Calculated properties

Crystal, Case, Method, Remark, ⁷¹Ga QCC (C_Q) [MHz]
amorphous In-Ga-Zn-O (In:Ga:Zn = 2:3:1), "Ga atom (bonded to 4 O; 3.60 Å from the defect) at an O vacancy (charge 0; the missing O was bonded to 1 In and 2 Ga; nearest metals Ga at 1.6 Å, In at 1.7 Å, Ga at 2.8 Å, Ga at 3.2 Å and Ga at 3.6 Å)", LAK on r²SCAN geometries, such values missed their lab check; a learned potential made the glass; includes a lasting rearrangement of the glass, -15.4
amorphous In-Ga oxide (In:Ga = 1:2), "Ga atom (bonded to 6 O at 1.87 to 2.25 Å), defect-free, quenched sample 6", HSE06 on r²SCAN geometries, such values missed their lab check; a learned potential made the glass, -28.7